{"formula": "CaMgCu intermetallic", "sg": "P4/nmm, #129", "xc": "GGA-PBEsol", "elastic constant C33 [GPa]": 62.42, "elastic constant C44 [GPa]": 21.51, "directionally averaged bare plasma frequency [eV]": 5.554, "basal-plane Drude plasma energy ħω_p [eV]": 6.033, "c-axis Drude plasma frequency [eV]": 4.442, "ρ × λ (directional average) [10⁻¹⁶ Ω m²]": 11.27}